Within r²SCAN+rVV10, a neutral Pd vacancy (13-fold site) in Ti4CrPd3 (P4/mmm) (32-atom cell, from the pure elements) is found to have a defect formation enthalpy ΔH$_{f}$ of 2.4 eV.
Within MACE-MPA-0 (machine-learned potential), V$_{\mathrm{Al}}$[0] (site 3 of 3) in FeIr$_{4}$Al$_{3}$ (P4/mmm, tetragonal) (32-atom cell, from the pure elements) is found to have a defect formation enthalpy ΔH$_{f}$ of 2.7 eV.
Within r²SCAN+rVV10, a neutral Zn vacancy (next to 1 Se and 3 Te) in Cd5Zn2Se3Te4 (R3m) (42-atom cell, from the pure elements) (remark: doubtful: it includes the strain energy of another functional's geometry) is found to have a defect formation enthalpy ΔH$_{f}$ of 3.0 eV.
Within DFT-r2SCAN, V$_{\mathrm{Nb}}$[0] in SrNbO$_{3}$ (R$\bar{3}$c, rhombohedral) (40-atom cell, from the pure elements) is found to have a defect formation enthalpy ΔH$_{f}$ of 1.7 eV.
A neutral P-on-As antisite in In4P3As (P3m1) (32-atom cell, from the pure elements) was studied in DFT (LDA) (remark: doubtful: it includes the strain energy of another functional's geometry), where its defect formation enthalpy ΔH$_{f}$ equals 0.0 eV.
Within DFT-r2SCAN, V$_{\mathrm{Ga}}$[0] (next to 4 Sb) in In$_{5}$Ga$_{2}$AsSb$_{6}$ (Cm, monoclinic) (42-atom cell, from the pure elements) is found to have a defect formation enthalpy ΔH$_{f}$ of 2.7 eV.
H$_{\mathrm{i}}$[0] in LiSr$_{3}$Ru$_{2}$O$_{9}$ (P$\bar{3}$, trigonal) (45-atom cell, from the pure elements) was studied in r²SCAN-L (remark: doubtful: it includes the strain energy of another functional's geometry), where its defect formation enthalpy ΔH$_{f}$ equals -0.6 eV.
V$_{\mathrm{Se}}$[0] in Sn$_{3}$As$_{2}$Se$_{6}$ (P$\bar{3}$, trigonal) (33-atom cell, from the pure elements) was studied in PET-OMat-S (machine-learned potential), where its defect formation enthalpy ΔH$_{f}$ equals 1.0 eV.
V$_{\mathrm{Hg}}$[0] in HgMnO$_{3}$ (R$\bar{3}$, rhombohedral) (40-atom cell, from the pure elements) was studied in DFT-r2SCAN, where its defect formation enthalpy ΔH$_{f}$ equals 2.4 eV.
Within DFT-PBEsol, V$_{\mathrm{Sn}}$[0] (site 2 of 3) in AgIn$_{6}$Au$_{5}$Sn$_{3}$ (P1, triclinic) (30-atom cell, from the pure elements) is found to have a defect formation enthalpy ΔH$_{f}$ of 0.8 eV.
A neutral Rh-on-Yb antisite in YbRh2 (Fd-3m) (24-atom cell, Yb-rich) was studied in SevenNet-l3i5 (machine-learned potential), where its defect formation enthalpy ΔH$_{f}$ equals 3.5 eV.
Within DFT-HSE06, H$_{\mathrm{i}}$[0] in Zr$_{2}$RuGe$_{2}$ (P4/mbm, tetragonal) (30-atom cell, from the pure elements) (remark: doubtful: it includes the strain energy of another functional's geometry) is found to have a defect formation enthalpy ΔH$_{f}$ of -0.8 eV.
N$_{\mathrm{Ga}}$[0] in Hf$_{4}$GaN$_{2}$ (P2$_{1}$/m, monoclinic) (28-atom cell, from the pure elements) was studied in SevenNet-0 (machine-learned potential), where its defect formation enthalpy ΔH$_{f}$ equals -1.2 eV.
Sr$_{\mathrm{i}}$[0] in Sr$_{2}$Pd$_{4}$Sn$_{3}$As (P$\bar{4}$m2, tetragonal) (30-atom cell, from the pure elements) was studied in DFT-r2SCAN (remark: doubtful: a label or description may not fit the structure that was computed), where its defect formation enthalpy ΔH$_{f}$ equals 2.3 eV.
Zr$_{\mathrm{i}}$[0] in HfZrSnN (P$\bar{6}$m2, hexagonal) (32-atom cell, from the pure elements) was studied in r²SCAN+SOC (remark: doubtful: it includes the strain energy of another functional's geometry), where its defect formation enthalpy ΔH$_{f}$ equals 5.5 eV.
Within PET-OMAD-S+D3(BJ) (machine-learned potential), V$_{\mathrm{Al}}$[0] (site 3 of 6) in Al$_{3}$As$_{2}$Sb (P1, triclinic) (24-atom cell, from the pure elements) is found to have a defect formation enthalpy ΔH$_{f}$ of 3.0 eV.
Within DFT-r2SCAN, V$_{\mathrm{Zn}}$[0] (site 5 of 5) in Hg$_{3}$Zn$_{5}$S$_{7}$Se (P3m1, trigonal) (48-atom cell, from the pure elements) is found to have a defect formation enthalpy ΔH$_{f}$ of 4.1 eV.
Within DFT-PBEsol, V$_{\mathrm{Th}}$[0] in ThZrTiO$_{6}$ (Cm, monoclinic) (36-atom cell, from the pure elements) is found to have a defect formation enthalpy ΔH$_{f}$ of 18.5 eV.
V$_{\mathrm{O}}$[0] (site 12 of 12) in MoO$_{3}$ (P1, triclinic) (32-atom cell, Mo-rich) was studied in DFT-r2SCAN (remark: doubtful: it includes the strain energy of another functional's geometry), where its defect formation enthalpy ΔH$_{f}$ equals 0.1 eV.
V$_{\mathrm{Te}}$[0] in Cu$_{2}$GeSeTe$_{2}$ (Cmc2$_{1}$, orthorhombic) (36-atom cell, from the pure elements) was studied in DFT-HSE06 (remark: doubtful: it includes the strain energy of another functional's geometry), where its defect formation enthalpy ΔH$_{f}$ equals 1.1 eV.
Within DFT-r2SCAN, a neutral copper-on-tin antisite defect (CuSn) in Ag2CuSnSe4 (I-4) (32-atom simulation cell, with respect to the elemental phases) is found to have a defect formation enthalpy ΔH$_{f}$ of 1.8 eV.
A neutral Ge vacancy (next to 4 Ge) in Ge7C (P-43m) (32-atom cell, C-rich) was studied in MACE-MPA-0 (machine-learned potential), where its defect formation enthalpy ΔH$_{f}$ equals 1.2 eV.
A neutral Hf vacancy (site 2 of 2) in Hf2TiGeO8 (P2) (36-atom cell, from the pure elements) was studied in PET-OMat-S+D3(BJ) (machine-learned potential), where its defect formation enthalpy ΔH$_{f}$ equals 15.8 eV.
Within MACE-MPA-0 (machine-learned potential), Sr$_{\mathrm{Bi}}$[0] in SrAuBiSe$_{3}$ (P2$_{1}$/m, monoclinic) (24-atom cell, from the pure elements) is found to have a defect formation enthalpy ΔH$_{f}$ of -3.0 eV.